Simulation summary

| crystal | space group | system | theory | remark | result | observed |
|---|---|---|---|---|---|---|
| BeAl4B2O10 | P21/c | - | r2SCAN | - | magnetization M 0.0 μB per atom | - |
| ThPb2O4 | P4/nmm | element: O, temperature: 1200, vacancies: 2 | PET-MAD corrected by r2SCAN+U, by classical dynamics | - | log10 of the O tracer diffusion coefficient (or its upper bound) at 1200 K with 2% O vacancies, from MD with a DFT-corrected potential -6.06 cm²/s; log O-ion conductivity (or upper bound) at 1200 K with 2% O vacancies -0.56 log₁₀ of S/cm; Arrhenius barrier E_act for O diffusion at a vacancy fraction of 2% on O sites, by MD with a DFT-corrected force field 0.56 eV | - |
| Sb2O5 | Pccn | - | HSE06 | - | E_form -1.2 eV per atom | Sb2O5 (cubic): formation enthalpy -234.4 kcal/mol, or -1.452 eV/atom (298 K) |
| Cr3B2 | P4/mbm | - | r2SCAN | - | magnetization M 0.1 μB per atom | - |
| In3NaSe3 (100) surface | Pnnm | - | r2SCAN+rVV10 | - | VBM depth below vacuum 4.5 eV | - |
| Rh3SrO6 | Cmcm | - | r2SCAN | - | bulk modulus B 107 GPa | - |
| WRe2Fe2CoP3 | Pnma | (110) surface | r2SCAN | - | work function 4.5 eV | - |
| Ga8Hg14CuAg8GdS32 | P1 | - | r2SCAN | - | density 6.03 g/cm3; signed distance to the hull of all other phases (positive above) 34 meV atom⁻¹; E_coh 2.90 eV per atom | - |
| Sc8Rb3S12 | P2/m | - | r2SCAN | - | modulus of elasticity in shear 30 GPa; modulus of elasticity 76 GPa | - |
| AlPtYO5 (201) surface | Pbam | - | r2SCAN | - | specific surface energy 1.5 J m⁻² | - |
| Y2Te3O12 | Pbcn | - | r2SCAN | - | hole self-trapping energy 1.07 eV; single-particle level of the hole polaron measured from the VBM 2.68 eV; energy level above the VBM of a hole self-trapped on O 2.68 eV | - |
| Cu3POSe3 (001) surface | Cm | - | r2SCAN | may be polar | specific surface energy 0.6 J m⁻² | - |
| GdLiSi2N4 | Pca21 | - | an estimate of Ce³⁺'s light (r2SCAN+U ΔSCF and a learned potential's force constants) | - | estimated Stokes shift of the Ce³⁺ emission 0.32 eV; estimated PL linewidth of each Ce(III) doublet component at T = 300 K 240 meV | - |
| Gd3Si6N11 | P4bm | - | an estimate of Ce³⁺'s light (r2SCAN+U ΔSCF and a learned potential's force constants) | - | estimated Stokes shift of the Ce³⁺ emission 0.35 eV; estimated PL linewidth of each Ce(III) doublet component at T = 300 K 260 meV | - |
| SnAl2In6ZnN10 | P1 | - | r2SCAN | - | modulus of elasticity in shear 70 GPa; modulus of elasticity 183 GPa | - |
| BeGeAsP | Cc | - | HSE06 | - | theoretical smallest valence-to-conduction band separation at the same k-point 1.73 eV; bandgap calculated with spin–orbit coupling (SOC) 1.33 eV | - |
| CaBaO2 | Pnma | - | r2SCAN+rVV10 | - | modulus of elasticity in shear 41 GPa; modulus of elasticity 106 GPa | - |
| V2Zr2O | Fd-3m | - | PBEsol | - | magnetization M 0.0 μB per atom | - |
| Al2Pb2S3 | P-3m1 | - | r2SCAN | - | density 5.43 g/cm3; E_coh 3.94 eV per atom; D(E_F) 0.144 per eV per atom | - |
| LaCrSi2 | Cmcm | - | r2SCAN | - | density 5.19 g/cm3; signed distance to the hull of all other phases (positive above) -2 meV atom⁻¹; E_coh 4.79 eV per atom; D(E_F) 0.37 per eV per atom | - |
| PaOs2Si2 | I4/mmm | - | r2SCAN | - | E_form -0.8 eV per atom | - |
| In9S8 | R3m | - | r2SCAN+rVV10 | - | magnetization M 0.0 μB per atom | - |
| SnAcGe (111) surface | Cmcm | - | r2SCAN | - | specific surface energy 0.5 J m⁻² | - |
| CaHfO3 | Im-3 | (301) surface | r2SCAN | perhaps lowered by a distortion | specific surface energy 1.4 J m⁻² | - |
| Mg4CsB3N6 | C2/m | - | r2SCAN | - | E_form -1.0 eV per atom | - |
| Ru3MnTi2Si2 (112) surface | P-4m2 | - | r2SCAN | - | work function 4.4 eV | - |
| Al3Nd7LiNaO16 | Cm | interstitial H atom | the study of a defect in HSE06 (in r2SCAN's lattice) | 4f levels left out | HSE06 donor level of H_i below the conduction band minimum 0.67 eV; defect acceptor charge transition level (CTL) relative to E_V from the HSE06 hybrid functional 3.51 eV; HSE06 depth of the defect's deepest level from the nearer band edge 0.67 eV; E_f(H_i⁺, E_F = E_VBM) from HSE06 referenced to H2(g) -2.39 eV | - |
| Ga2ZnHgAs2Se2 | Pm | - | r2SCAN+rVV10 | - | shallow-donor binding energy in the hydrogenic effective-mass approximation 4.0 meV; a_B* of a hydrogen-like donor 126.3 Å; static dielectric constant for point-charge screening 14.4 | - |
| Ca2C3 | C2/m | - | r2SCAN+rVV10 | - | density 2.67 g/cm3; signed distance to the hull of all other phases (positive above) -163 meV atom⁻¹; E_coh 5.81 eV per atom | - |
| Rh4CsGeSiAs | P4/nmm | - | r2SCAN | - | E_surf for the lowest-energy termination of the most easily formed face 0.18 J m⁻²; work function of the most stable termination of the lowest-energy surface 2.25 eV | - |
| LaPd2Pb | Fm-3m | (331) surface | r2SCAN | perhaps lowered by a distortion | specific surface energy 0.8 J m⁻² | - |
| Zr2AlN | P63/mmc | compare: mixture | BEEF-vdW | - | E_f (BEEF-vdW) -1.056 eV per atom; BEEF-vdW ensemble standard deviation of the formation energy 0.131 eV per atom; uncertainty in the energy above the competing-phase mixture 30 meV atom⁻¹; proportion of ensemble members predicting it to be more stable than the competing-phase mixture 11 % | - |